[time-dependent r2SCAN] AlCr4Se8 [F-43m]: main peak position of the TDDFT energy-loss function = 19.7 eV